Relaxed structures from a DFT study of Mo(CO)6 adsorbed on Si-terminated tetragonal MoSi2(112) precovered with 8.5 CO per nm²

They can include metastable forms and reference structures, such as a clean host or a free molecule. Learned potentials proposed many of the starting structures, and made any amorphous part.

A slab (C14Mo32O14Si80), relaxed in rev-vdW-DF2 with the first 64 atoms held:
140
Lattice="12.8556 0 0 -0.0108 12.8556 0 0 0 25" pbc="T T F"
Si 0.033 0.033 6
Si 6.461 0.033 6
Si 3.244 3.247 6
Si 9.672 3.247 6
Si 0.028 6.461 6
Si 6.456 6.461 6
Si 3.239 9.675 6
Si 9.667 9.675 6
Si 4.03 0.817 6.673
Si 10.458 0.817 6.673
Si 0.814 4.031 6.673
Si 7.242 4.031 6.673
Si 4.025 7.245 6.673
Si 10.453 7.245 6.673
Si 0.808 10.459 6.673
Si 7.236 10.459 6.673
Mo 1.63 1.631 7.321
Mo 8.058 1.631 7.321
Mo 4.841 4.845 7.321
Mo 11.269 4.845 7.321
Mo 1.624 8.059 7.321
Mo 8.052 8.059 7.321
Mo 4.836 11.273 7.321
Mo 11.263 11.273 7.321
Si 5.657 2.445 7.968
Si 12.085 2.445 7.968
Si 2.44 5.659 7.968
Si 8.868 5.659 7.968
Si 5.652 8.873 7.968
Si 12.079 8.873 7.968
Si 2.435 12.087 7.968
Si 8.863 12.087 7.968
Si 0.015 0.015 8.641
Si 6.443 0.015 8.641
Si 3.226 3.229 8.641
Si 9.654 3.229 8.641
Si 0.01 6.443 8.641
Si 6.438 6.443 8.641
Si 3.221 9.657 8.641
Si 9.649 9.657 8.641
Mo 4.042 0.829 9.289
Mo 10.47 0.829 9.289
Mo 0.826 4.043 9.289
Mo 7.253 4.043 9.289
Mo 4.037 7.257 9.289
Mo 10.465 7.257 9.289
Mo 0.82 10.471 9.289
Mo 7.248 10.471 9.289
Si 1.642 1.643 9.937
Si 8.069 1.643 9.937
Si 4.853 4.857 9.937
Si 11.281 4.857 9.937
Si 1.636 8.071 9.937
Si 8.064 8.071 9.937
Si 4.847 11.285 9.937
Si 11.275 11.285 9.937
Si 5.639 2.427 10.609
Si 12.066 2.427 10.609
Si 2.422 5.641 10.609
Si 8.85 5.641 10.609
Si 5.633 8.855 10.609
Si 12.061 8.855 10.609
Si 2.417 12.069 10.609
Si 8.845 12.069 10.609
Mo 0.037 0.037 11.266
Mo 3.249 3.231 11.266
Mo 9.662 3.226 11.288
Mo 6.456 6.446 11.333
Mo 12.831 6.467 11.345
Mo 3.226 9.635 11.297
Mo 9.659 9.687 11.274
Mo 6.439 0.01 11.355
Si 3.965 0.891 11.802
Si 7.269 4.021 11.843
Si 10.395 7.328 11.815
Si 0.827 4.046 11.889
Si 4.012 7.227 11.904
Si 0.872 10.503 11.942
Si 10.505 0.819 11.973
Si 7.261 10.482 12.007
Si 11.283 4.697 12.486
Si 4.86 11.069 12.486
Si 11.255 11.296 12.535
Si 8.018 8.013 12.644
Si 1.626 1.544 12.736
Si 7.992 1.541 12.707
Si 4.8 4.841 12.656
Si 1.535 7.995 12.715
Mo 2.436 5.576 13.126
Mo 5.632 2.49 13.29
Mo 8.941 5.651 13.297
Mo 5.585 8.8 13.349
Mo 12.023 8.985 13.294
Mo 8.907 12.015 13.311
Mo 2.596 12.062 13.256
Mo 12.093 2.456 13.354
Si 5.023 0.117 13.839
Si 3.307 3.188 13.779
Si 9.414 3.199 13.836
Si 9.642 9.492 13.792
Si 6.337 6.434 13.947
Si 11.493 6.577 13.856
Si 3.019 9.613 13.926
Si 7.105 4.167 14.438
Si 0.51 10.95 14.415
Si 1.141 3.699 14.467
Si 3.619 7.256 14.506
Si 12.374 0.327 14.66
Si 10.064 1.061 14.684
Si 7.49 9.87 14.691
Si 0.728 6.055 14.86
Si 6.984 12.177 14.869
C 11.66 3.305 15.11
C 9.012 6.51 15.102
C 9.741 11.604 15.094
C 2.559 12.848 15.077
C 5.38 2.246 15.262
C 11.969 8.796 15.296
C 5.213 9.337 15.252
C 4.797 6.353 15.677
C 1.679 10.062 15.699
O 2.555 0.414 16.169
O 11.377 3.706 16.178
C 7.624 3.944 16.204
O 9.014 6.969 16.175
O 10.081 11.266 16.169
C 1.504 3.202 16.27
O 5.228 2.138 16.418
O 4.984 9.611 16.37
C 12.216 0.627 16.49
O 11.886 8.692 16.452
O 5.068 5.856 16.709
C 0.853 5.963 16.666
C 7.191 12.452 16.68
O 1.986 9.951 16.828
O 7.922 3.926 17.316
O 1.745 3.081 17.385
O 12.195 0.715 17.641
O 0.881 5.984 17.823
O 7.209 12.612 17.819

A slab (C20Mo33O20Si80), relaxed in rev-vdW-DF2 with the first 64 atoms held:
153
Lattice="12.8556 0 0 -0.0108 12.8556 0 0 0 30" pbc="T T F"
Si 0.033 0.033 6
Si 6.461 0.033 6
Si 3.244 3.247 6
Si 9.672 3.247 6
Si 0.028 6.461 6
Si 6.456 6.461 6
Si 3.239 9.675 6
Si 9.667 9.675 6
Si 4.03 0.817 6.673
Si 10.458 0.817 6.673
Si 0.814 4.031 6.673
Si 7.242 4.031 6.673
Si 4.025 7.245 6.673
Si 10.453 7.245 6.673
Si 0.808 10.459 6.673
Si 7.236 10.459 6.673
Mo 1.63 1.631 7.321
Mo 8.058 1.631 7.321
Mo 4.841 4.845 7.321
Mo 11.269 4.845 7.321
Mo 1.624 8.059 7.321
Mo 8.052 8.059 7.321
Mo 4.836 11.273 7.321
Mo 11.263 11.273 7.321
Si 5.657 2.445 7.968
Si 12.085 2.445 7.968
Si 2.44 5.659 7.968
Si 8.868 5.659 7.968
Si 5.652 8.873 7.968
Si 12.079 8.873 7.968
Si 2.435 12.087 7.968
Si 8.863 12.087 7.968
Si 0.015 0.015 8.641
Si 6.443 0.015 8.641
Si 3.226 3.229 8.641
Si 9.654 3.229 8.641
Si 0.01 6.443 8.641
Si 6.438 6.443 8.641
Si 3.221 9.657 8.641
Si 9.649 9.657 8.641
Mo 4.042 0.829 9.289
Mo 10.47 0.829 9.289
Mo 0.826 4.043 9.289
Mo 7.253 4.043 9.289
Mo 4.037 7.257 9.289
Mo 10.465 7.257 9.289
Mo 0.82 10.471 9.289
Mo 7.248 10.471 9.289
Si 1.642 1.643 9.937
Si 8.069 1.643 9.937
Si 4.853 4.857 9.937
Si 11.281 4.857 9.937
Si 1.636 8.071 9.937
Si 8.064 8.071 9.937
Si 4.847 11.285 9.937
Si 11.275 11.285 9.937
Si 5.639 2.427 10.609
Si 12.066 2.427 10.609
Si 2.422 5.641 10.609
Si 8.85 5.641 10.609
Si 5.633 8.855 10.609
Si 12.061 8.855 10.609
Si 2.417 12.069 10.609
Si 8.845 12.069 10.609
Mo 0.038 0.038 11.337
Mo 6.411 0.021 11.333
Mo 9.667 3.215 11.303
Mo 3.24 3.251 11.269
Mo 0.038 6.46 11.291
Mo 6.434 6.464 11.313
Mo 3.243 9.65 11.313
Mo 9.659 9.659 11.312
Si 10.456 0.809 11.835
Si 3.97 0.891 11.82
Si 7.239 4.033 11.835
Si 0.786 4.067 11.904
Si 4.028 7.236 11.913
Si 0.824 10.491 11.921
Si 7.272 10.453 11.923
Si 10.478 7.244 12.003
Si 4.869 11.101 12.497
Si 4.822 4.863 12.621
Si 8.092 8.006 12.628
Si 11.269 11.295 12.634
Si 7.988 1.532 12.652
Si 1.657 1.635 12.688
Si 1.626 8.026 12.66
Si 11.273 4.858 12.765
Mo 2.42 5.63 13.176
Mo 8.81 5.56 13.222
Mo 12.086 8.888 13.227
Mo 8.829 12.023 13.169
Mo 2.506 12.107 13.248
Mo 5.611 2.498 13.291
Mo 12.024 2.404 13.381
Mo 5.625 8.816 13.352
Si 9.615 3.07 13.799
Si 3.333 3.317 13.796
Si 5.074 0.103 13.857
Si 6.564 6.447 13.86
Si 12.68 6.485 13.903
Si 3.285 9.694 13.9
Si 9.818 9.744 13.878
Si 12.821 12.838 13.967
Si 10.46 0.547 14.447
Si 7.432 3.77 14.411
Si 1.028 10.188 14.45
Si 1.168 3.593 14.47
Si 7.245 10.445 14.506
Si 3.788 7.174 14.617
Si 7.227 0.003 14.936
C 2.517 0.178 15.017
C 9.567 5.999 15.05
C 11.783 8.621 15.196
C 5.238 2.355 15.261
C 11.738 3.042 15.257
C 5.196 6.006 15.276
C 5.762 8.733 15.368
C 8.573 9.342 15.379
Si 1.477 6.18 15.524
C 0.192 11.481 15.594
O 2.495 0.736 16.042
O 9.96 6.16 16.124
C 7.797 3.624 16.242
O 5.397 5.306 16.234
C 2.698 7.569 16.226
C 10.321 0.648 16.282
C 1.306 4.408 16.305
O 5.064 2.251 16.41
O 11.489 3.375 16.35
O 11.692 8.541 16.353
C 6.99 11.683 16.381
O 5.821 8.648 16.527
O 8.761 8.857 16.455
O 3.916 10.956 16.605
O 12.718 11.722 16.71
O 2.852 8.118 17.276
O 10.158 0.592 17.422
O 8.06 3.621 17.357
O 1.488 3.936 17.383
O 6.847 11.324 17.485
C 3.551 11.178 17.683
O 0.947 0.998 18.792
C 1.703 0.18 19.069
O 0.619 9.431 19.303
C 1.479 10.181 19.428
O 5.415 0.836 19.642
Mo 3.022 11.544 19.599
C 4.559 0.068 19.66
C 4.312 10.029 20.133
O 5.03 9.177 20.412
C 2.586 11.865 21.601
O 2.36 12.031 22.714

A slab (C20Mo33O20Si80), relaxed in rev-vdW-DF2 with the first 64 atoms held:
153
Lattice="12.8556 0 0 -0.0108 12.8556 0 0 0 30" pbc="T T F"
Si 0.033 0.033 6
Si 6.461 0.033 6
Si 3.244 3.247 6
Si 9.672 3.247 6
Si 0.028 6.461 6
Si 6.456 6.461 6
Si 3.239 9.675 6
Si 9.667 9.675 6
Si 4.03 0.817 6.673
Si 10.458 0.817 6.673
Si 0.814 4.031 6.673
Si 7.242 4.031 6.673
Si 4.025 7.245 6.673
Si 10.453 7.245 6.673
Si 0.808 10.459 6.673
Si 7.236 10.459 6.673
Mo 1.63 1.631 7.321
Mo 8.058 1.631 7.321
Mo 4.841 4.845 7.321
Mo 11.269 4.845 7.321
Mo 1.624 8.059 7.321
Mo 8.052 8.059 7.321
Mo 4.836 11.273 7.321
Mo 11.263 11.273 7.321
Si 5.657 2.445 7.968
Si 12.085 2.445 7.968
Si 2.44 5.659 7.968
Si 8.868 5.659 7.968
Si 5.652 8.873 7.968
Si 12.079 8.873 7.968
Si 2.435 12.087 7.968
Si 8.863 12.087 7.968
Si 0.015 0.015 8.641
Si 6.443 0.015 8.641
Si 3.226 3.229 8.641
Si 9.654 3.229 8.641
Si 0.01 6.443 8.641
Si 6.438 6.443 8.641
Si 3.221 9.657 8.641
Si 9.649 9.657 8.641
Mo 4.042 0.829 9.289
Mo 10.47 0.829 9.289
Mo 0.826 4.043 9.289
Mo 7.253 4.043 9.289
Mo 4.037 7.257 9.289
Mo 10.465 7.257 9.289
Mo 0.82 10.471 9.289
Mo 7.248 10.471 9.289
Si 1.642 1.643 9.937
Si 8.069 1.643 9.937
Si 4.853 4.857 9.937
Si 11.281 4.857 9.937
Si 1.636 8.071 9.937
Si 8.064 8.071 9.937
Si 4.847 11.285 9.937
Si 11.275 11.285 9.937
Si 5.639 2.427 10.609
Si 12.066 2.427 10.609
Si 2.422 5.641 10.609
Si 8.85 5.641 10.609
Si 5.633 8.855 10.609
Si 12.061 8.855 10.609
Si 2.417 12.069 10.609
Si 8.845 12.069 10.609
Mo 0.014 0.038 11.325
Mo 6.463 0.037 11.291
Mo 3.262 3.225 11.264
Mo 9.671 3.235 11.301
Mo 6.456 6.455 11.348
Mo 12.83 6.458 11.348
Mo 3.229 9.651 11.286
Mo 9.661 9.677 11.267
Si 10.39 7.322 11.824
Si 10.464 0.804 11.867
Si 7.261 4.039 11.854
Si 0.837 4.053 11.878
Si 4.025 7.235 11.903
Si 0.811 10.446 11.877
Si 7.195 10.498 11.893
Si 4.056 0.799 11.978
Si 11.299 4.689 12.509
Si 8.029 1.584 12.645
Si 4.802 4.837 12.642
Si 11.226 11.312 12.643
Si 1.698 1.592 12.667
Si 1.548 7.985 12.694
Si 8.06 8.079 12.689
Si 4.836 11.3 12.809
Mo 2.44 5.58 13.127
Mo 2.341 11.976 13.232
Mo 8.837 12.055 13.172
Mo 5.673 2.446 13.282
Mo 12.071 2.415 13.348
Mo 8.924 5.681 13.294
Mo 5.601 8.834 13.328
Mo 12.021 8.927 13.291
Si 3.342 3.184 13.784
Si 3.171 9.609 13.779
Si 9.733 9.734 13.808
Si 6.279 0.032 13.943
Si 0.05 0.117 13.898
Si 9.505 3.262 13.853
Si 11.472 6.546 13.89
Si 6.311 6.437 13.952
Si 1.13 3.707 14.429
Si 7.102 4.154 14.439
Si 7.547 10.069 14.449
Si 10.103 0.953 14.472
Si 3.582 7.286 14.522
Si 0.768 10.394 14.558
Si 0.725 6.046 14.882
C 8.882 6.657 15.028
C 2.814 12.598 15.093
C 5.313 2.124 15.23
C 11.758 2.941 15.263
C 11.731 8.729 15.262
C 5.29 9.272 15.269
C 12.511 11.711 15.445
Si 7.944 12.599 15.547
C 4.78 6.281 15.605
O 8.812 7.215 16.052
C 1.61 9.586 16.102
O 3.046 0.039 16.191
C 1.639 3.12 16.172
C 7.535 4.066 16.246
C 9.333 0.977 16.282
C 7.652 10.837 16.294
O 5.161 2.022 16.382
O 11.563 3.213 16.382
O 11.581 8.642 16.418
O 5.062 9.529 16.385
O 11.937 11.922 16.471
O 4.965 5.667 16.596
C 1 5.906 16.673
O 1.977 2.891 17.243
O 1.948 9.469 17.195
O 9.586 1.347 17.387
O 7.759 4.114 17.373
O 7.755 10.35 17.379
O 10.906 5.796 17.639
O 1.164 5.933 17.819
O 6.726 7.478 18.339
C 10.369 6.33 18.51
C 7.699 7.418 18.949
O 10.443 10.115 18.973
C 10.071 9.098 19.354
Mo 9.427 7.268 20.061
C 8.785 5.441 20.756
O 8.424 4.416 21.133
C 11.144 7.101 21.182
C 8.482 8.217 21.634
O 12.107 7.004 21.803
O 7.958 8.744 22.508

A slab (C20Mo33O20Si80), relaxed in rev-vdW-DF2 with the first 64 atoms held:
153
Lattice="12.8556 0 0 -0.0108 12.8556 0 0 0 30" pbc="T T F"
Si 0.033 0.033 6
Si 6.461 0.033 6
Si 3.244 3.247 6
Si 9.672 3.247 6
Si 0.028 6.461 6
Si 6.456 6.461 6
Si 3.239 9.675 6
Si 9.667 9.675 6
Si 4.03 0.817 6.673
Si 10.458 0.817 6.673
Si 0.814 4.031 6.673
Si 7.242 4.031 6.673
Si 4.025 7.245 6.673
Si 10.453 7.245 6.673
Si 0.808 10.459 6.673
Si 7.236 10.459 6.673
Mo 1.63 1.631 7.321
Mo 8.058 1.631 7.321
Mo 4.841 4.845 7.321
Mo 11.269 4.845 7.321
Mo 1.624 8.059 7.321
Mo 8.052 8.059 7.321
Mo 4.836 11.273 7.321
Mo 11.263 11.273 7.321
Si 5.657 2.445 7.968
Si 12.085 2.445 7.968
Si 2.44 5.659 7.968
Si 8.868 5.659 7.968
Si 5.652 8.873 7.968
Si 12.079 8.873 7.968
Si 2.435 12.087 7.968
Si 8.863 12.087 7.968
Si 0.015 0.015 8.641
Si 6.443 0.015 8.641
Si 3.226 3.229 8.641
Si 9.654 3.229 8.641
Si 0.01 6.443 8.641
Si 6.438 6.443 8.641
Si 3.221 9.657 8.641
Si 9.649 9.657 8.641
Mo 4.042 0.829 9.289
Mo 10.47 0.829 9.289
Mo 0.826 4.043 9.289
Mo 7.253 4.043 9.289
Mo 4.037 7.257 9.289
Mo 10.465 7.257 9.289
Mo 0.82 10.471 9.289
Mo 7.248 10.471 9.289
Si 1.642 1.643 9.937
Si 8.069 1.643 9.937
Si 4.853 4.857 9.937
Si 11.281 4.857 9.937
Si 1.636 8.071 9.937
Si 8.064 8.071 9.937
Si 4.847 11.285 9.937
Si 11.275 11.285 9.937
Si 5.639 2.427 10.609
Si 12.066 2.427 10.609
Si 2.422 5.641 10.609
Si 8.85 5.641 10.609
Si 5.633 8.855 10.609
Si 12.061 8.855 10.609
Si 2.417 12.069 10.609
Si 8.845 12.069 10.609
Mo 0.037 0.042 11.34
Mo 6.417 0.033 11.292
Mo 3.243 3.248 11.307
Mo 9.675 3.222 11.313
Mo 0.023 6.441 11.345
Mo 6.432 6.466 11.324
Mo 3.249 9.652 11.308
Mo 9.663 9.664 11.299
Si 10.453 0.816 11.843
Si 3.96 0.891 11.802
Si 7.243 4.043 11.848
Si 4.036 7.233 11.919
Si 0.818 10.488 11.906
Si 7.278 10.45 11.931
Si 0.82 4.026 11.954
Si 10.471 7.26 12.021
Si 4.893 11.07 12.482
Si 8.048 1.57 12.563
Si 4.832 4.841 12.64
Si 1.641 8.068 12.625
Si 11.237 11.285 12.619
Si 1.667 1.611 12.717
Si 11.232 4.833 12.669
Si 8.088 8.037 12.658
Mo 8.801 12.047 13.141
Mo 8.813 5.587 13.223
Mo 2.383 5.656 13.209
Mo 12.081 8.924 13.219
Mo 5.685 2.456 13.334
Mo 2.492 12.06 13.252
Mo 12.072 2.347 13.386
Mo 5.644 8.824 13.381
Si 4.946 0.086 13.807
Si 9.755 3.167 13.874
Si 3.312 3.317 13.865
Si 6.545 6.433 13.872
Si -0.007 6.617 13.935
Si 3.289 9.665 13.89
Si 9.745 9.742 13.875
Si -0.001 12.755 13.935
Si 10.47 0.465 14.435
Si 7.533 3.729 14.41
Si 1.026 10.188 14.47
Si 0.688 4.126 14.551
Si 3.746 7.177 14.62
Si 7.187 10.608 14.592
Si 7.155 0.326 14.672
C 9.408 6.182 15.063
C 2.621 12.717 15.137
C 1.733 6.319 15.239
C 11.7 8.717 15.177
C 5.24 2.422 15.3
C 5.155 6.032 15.28
C 12.37 2.261 15.364
C 5.834 8.721 15.391
C 2.129 3.229 15.478
C 8.538 9.551 15.501
C 0.138 11.415 15.636
O 2.526 7.23 15.875
C 6.576 11.897 16.068
O 2.684 0.208 16.247
C 10.029 0.719 16.229
Si 0.135 5.76 16.199
O 9.676 6.435 16.158
C 7.784 3.732 16.271
O 5.336 5.347 16.256
O 11.591 8.658 16.335
O 5.069 2.327 16.445
O 12.411 2.156 16.527
O 2.412 3.047 16.62
O 5.888 8.625 16.55
O 8.812 9.242 16.617
O 12.567 11.644 16.715
O 3.34 10.137 16.89
O 6.072 11.765 17.132
O 9.769 0.602 17.347
O 8.002 3.77 17.395
C 3.044 10.425 17.971
O 1.046 0.726 18.973
C 1.565 12.611 19.28
O 12.648 9.238 19.413
C 0.762 9.826 19.593
Mo 2.513 10.876 19.878
C 4.263 11.945 20.113
O 5.232 12.547 20.236
C 3.461 9.159 20.502
O 3.993 8.2 20.845
C 1.977 11.276 21.835
O 1.68 11.489 22.924

A slab (C20Mo33O20Si80), relaxed in rev-vdW-DF2 with the first 64 atoms held:
153
Lattice="12.8556 0 0 -0.0108 12.8556 0 0 0 30" pbc="T T F"
Si 0.033 0.033 6
Si 6.461 0.033 6
Si 3.244 3.247 6
Si 9.672 3.247 6
Si 0.028 6.461 6
Si 6.456 6.461 6
Si 3.239 9.675 6
Si 9.667 9.675 6
Si 4.03 0.817 6.673
Si 10.458 0.817 6.673
Si 0.814 4.031 6.673
Si 7.242 4.031 6.673
Si 4.025 7.245 6.673
Si 10.453 7.245 6.673
Si 0.808 10.459 6.673
Si 7.236 10.459 6.673
Mo 1.63 1.631 7.321
Mo 8.058 1.631 7.321
Mo 4.841 4.845 7.321
Mo 11.269 4.845 7.321
Mo 1.624 8.059 7.321
Mo 8.052 8.059 7.321
Mo 4.836 11.273 7.321
Mo 11.263 11.273 7.321
Si 5.657 2.445 7.968
Si 12.085 2.445 7.968
Si 2.44 5.659 7.968
Si 8.868 5.659 7.968
Si 5.652 8.873 7.968
Si 12.079 8.873 7.968
Si 2.435 12.087 7.968
Si 8.863 12.087 7.968
Si 0.015 0.015 8.641
Si 6.443 0.015 8.641
Si 3.226 3.229 8.641
Si 9.654 3.229 8.641
Si 0.01 6.443 8.641
Si 6.438 6.443 8.641
Si 3.221 9.657 8.641
Si 9.649 9.657 8.641
Mo 4.042 0.829 9.289
Mo 10.47 0.829 9.289
Mo 0.826 4.043 9.289
Mo 7.253 4.043 9.289
Mo 4.037 7.257 9.289
Mo 10.465 7.257 9.289
Mo 0.82 10.471 9.289
Mo 7.248 10.471 9.289
Si 1.642 1.643 9.937
Si 8.069 1.643 9.937
Si 4.853 4.857 9.937
Si 11.281 4.857 9.937
Si 1.636 8.071 9.937
Si 8.064 8.071 9.937
Si 4.847 11.285 9.937
Si 11.275 11.285 9.937
Si 5.639 2.427 10.609
Si 12.066 2.427 10.609
Si 2.422 5.641 10.609
Si 8.85 5.641 10.609
Si 5.633 8.855 10.609
Si 12.061 8.855 10.609
Si 2.417 12.069 10.609
Si 8.845 12.069 10.609
Mo 6.446 0.06 11.224
Mo 0.051 0.029 11.294
Mo 9.658 3.201 11.337
Mo 3.248 3.257 11.302
Mo 0.023 6.399 11.307
Mo 6.392 6.474 11.334
Mo 9.626 9.642 11.307
Mo 3.223 9.653 11.251
Si 0.807 4.027 11.807
Si 7.253 4.053 11.842
Si 4.086 0.818 11.892
Si 10.511 0.76 11.925
Si 10.434 7.216 11.874
Si 3.983 7.295 11.943
Si 0.794 10.464 11.992
Si 7.252 10.505 11.97
Si 7.985 1.578 12.393
Si 1.641 1.638 12.558
Si 11.206 4.819 12.632
Si 4.773 4.917 12.631
Si 8.054 8.02 12.657
Si 1.638 8.21 12.766
Si 11.302 11.264 12.794
Si 5.131 11.591 12.974
Mo 11.961 8.761 13.114
Mo 8.81 5.6 13.185
Mo 8.889 12.057 13.168
Mo 2.487 12.167 13.201
Mo 12.088 2.359 13.258
Mo 5.616 8.886 13.318
Mo 5.565 2.526 13.381
Mo 2.328 5.541 13.384
Si 3.414 10.008 13.739
Si 3.126 3.255 13.808
Si 0.198 0.06 13.865
Si 9.701 9.558 13.917
Si 9.739 2.544 14.042
Si 6.455 6.587 13.99
Si 0.161 6.786 14.09
Si 0.329 4.182 14.33
Si 7.016 4.315 14.351
Si 3.665 7.398 14.535
Si 7.139 10.759 14.543
Si 6.959 0.898 14.637
Si 10.576 6.813 14.563
Si 3.991 0.701 14.672
C 8.99 4.125 14.706
C 2.448 8.815 14.731
C 8.776 1.052 14.82
C 5.936 12.182 14.78
Si 0.036 9.823 15.045
C 12.353 11.643 15
C 12.019 1.997 15.228
C 2.237 11.901 15.173
C 5.194 3.075 15.254
C 5.483 9.235 15.289
Si 9.923 12.245 15.266
C 2.738 1.978 15.363
C 2.451 5.504 15.375
C 12.148 6.028 15.551
C 5.021 6.534 15.621
C 8.469 9.853 15.576
O 8.002 3.942 15.706
O 1.48 9.145 15.658
O 4.87 12.495 15.699
O 12.481 4.687 15.787
O 11.385 11.931 15.948
O 9.259 0.57 16.18
O 1.984 2.199 16.266
O 2.15 11.839 16.334
O 11.976 1.858 16.383
O 5 3.385 16.37
O 5.324 9.37 16.441
O 2.444 5.415 16.537
O 7.801 7.095 16.706
O 8.8 9.793 16.734
C 6.705 1.128 16.764
O 5.216 6.254 16.751
C 8.942 7.004 16.85
O 12.069 9.567 16.783
C 11.533 8.526 17.045
Mo 10.898 6.739 17.349
C 10.374 4.675 17.633
O 6.798 1.153 17.891
O 10.085 3.603 17.89
C 12.737 6.363 18.273
O 0.847 6.203 18.863
C 10.235 7.232 19.216
O 9.877 7.564 20.255

A slab (C14Mo32O14Si80), relaxed in rev-vdW-DF2 with the first 64 atoms held:
140
Lattice="12.8556 0 0 -0.0108 12.8556 0 0 0 30" pbc="T T F"
Si 0.033 0.033 6
Si 6.461 0.033 6
Si 3.244 3.247 6
Si 9.672 3.247 6
Si 0.028 6.461 6
Si 6.456 6.461 6
Si 3.239 9.675 6
Si 9.667 9.675 6
Si 4.03 0.817 6.673
Si 10.458 0.817 6.673
Si 0.814 4.031 6.673
Si 7.242 4.031 6.673
Si 4.025 7.245 6.673
Si 10.453 7.245 6.673
Si 0.808 10.459 6.673
Si 7.236 10.459 6.673
Mo 1.63 1.631 7.321
Mo 8.058 1.631 7.321
Mo 4.841 4.845 7.321
Mo 11.269 4.845 7.321
Mo 1.624 8.059 7.321
Mo 8.052 8.059 7.321
Mo 4.836 11.273 7.321
Mo 11.263 11.273 7.321
Si 5.657 2.445 7.968
Si 12.085 2.445 7.968
Si 2.44 5.659 7.968
Si 8.868 5.659 7.968
Si 5.652 8.873 7.968
Si 12.079 8.873 7.968
Si 2.435 12.087 7.968
Si 8.863 12.087 7.968
Si 0.015 0.015 8.641
Si 6.443 0.015 8.641
Si 3.226 3.229 8.641
Si 9.654 3.229 8.641
Si 0.01 6.443 8.641
Si 6.438 6.443 8.641
Si 3.221 9.657 8.641
Si 9.649 9.657 8.641
Mo 4.042 0.829 9.289
Mo 10.47 0.829 9.289
Mo 0.826 4.043 9.289
Mo 7.253 4.043 9.289
Mo 4.037 7.257 9.289
Mo 10.465 7.257 9.289
Mo 0.82 10.471 9.289
Mo 7.248 10.471 9.289
Si 1.642 1.643 9.937
Si 8.069 1.643 9.937
Si 4.853 4.857 9.937
Si 11.281 4.857 9.937
Si 1.636 8.071 9.937
Si 8.064 8.071 9.937
Si 4.847 11.285 9.937
Si 11.275 11.285 9.937
Si 5.639 2.427 10.609
Si 12.066 2.427 10.609
Si 2.422 5.641 10.609
Si 8.85 5.641 10.609
Si 5.633 8.855 10.609
Si 12.061 8.855 10.609
Si 2.417 12.069 10.609
Si 8.845 12.069 10.609
Mo 6.433 0.06 11.221
Mo 3.21 9.652 11.246
Mo 0.055 0.034 11.306
Mo 3.252 3.236 11.319
Mo 9.66 3.222 11.289
Mo 0.024 6.39 11.345
Mo 6.406 6.463 11.322
Mo 9.643 9.677 11.255
Si 0.851 3.958 11.804
Si 4.069 0.789 11.929
Si 7.268 4.053 11.854
Si 10.447 7.244 11.882
Si 4.01 7.289 11.939
Si 0.795 10.45 11.908
Si 7.247 10.508 11.949
Si 10.5 0.799 11.973
Si 7.989 1.614 12.396
Si 1.625 1.623 12.628
Si 11.1 4.831 12.586
Si 4.807 4.892 12.633
Si 1.65 8.124 12.72
Si 8.059 8.074 12.677
Si 11.256 11.288 12.69
Si 5.161 11.54 12.994
Mo 11.994 8.846 13.094
Mo 8.812 5.611 13.19
Mo 8.856 12.059 13.167
Mo 12.071 2.387 13.261
Mo 2.398 5.601 13.303
Mo 5.633 8.845 13.296
Mo 2.357 12.092 13.314
Mo 5.601 2.494 13.383
Si 3.448 9.957 13.742
Si 3.197 3.306 13.84
Si 9.634 9.7 13.835
Si 0.031 0.111 13.911
Si 6.445 6.54 13.942
Si -0.005 6.759 13.976
Si 9.725 2.424 14.11
Si 0.169 4.504 14.062
Si 7.054 4.277 14.401
Si 10.149 7.422 14.418
Si 7.117 0.721 14.458
Si 3.705 7.381 14.561
Si 0.574 10.213 14.57
Si 3.992 0.691 14.669
C 9.021 4.072 14.662
Si 7.22 10.721 14.658
C 5.941 12.152 14.779
C 2.556 8.818 14.852
C 8.877 0.937 14.996
C 12.279 11.604 15.071
C 11.981 2.199 15.266
C 5.392 2.802 15.349
C 2.344 5.493 15.315
C 5.591 9.173 15.291
C 2.192 12.032 15.309
C 2.774 2.017 15.384
Si 9.661 11.785 15.54
C 5.036 6.452 15.602
O 1.493 9.198 15.629
O 8.091 3.998 15.731
O 4.882 12.494 15.671
O 11.293 11.534 15.952
O 9.368 0.429 16.23
O 2.058 2.225 16.314
C 8.38 10.474 16.285
O 11.919 2.127 16.424
O 5.433 9.263 16.447
O 5.262 2.995 16.494
O 2.264 5.38 16.472
O 2.119 12.028 16.472
O 5.315 6.119 16.7
O 8.265 9.915 17.335
C 6.91 0.726 17.617
O 6.934 0.726 18.75
